DFT results

orthorhombic La₄C₂Cl₅ (Immm), r2SCAN-relaxed structure, a < b < c by LAK (remark: without dispersion, so weakly bound layers or chains may lie too far apart) -> ballistic conductance per area (across the (111) plane) 0.189 ×10¹⁵ S/m²